Calculated properties

neutral complex [Ti(C$_{3}$H$_{3}$O$_{4}$)$_{2}$(OH)$_{2}$(H$_{2}$O)] in water, distorted octahedral, singlet, ligand bound by 3 carboxyl O, protonated at carboxyl O ×2; ligand, in any protonation state: malonate by ωB97M-V/SMD//B3LYP-D4 with no outer waters => WBI_min(Ti–O_carboxyl) 0.28, highest WBI among the bonds from Ti to the ligand's carboxyl O atoms 0.61, minimum titanium–hydroxide Wiberg bond index 1.04, greatest Wiberg bond index from Ti to a hydroxido ligand 1.13, Ti–O(water) Wiberg bond order 0.25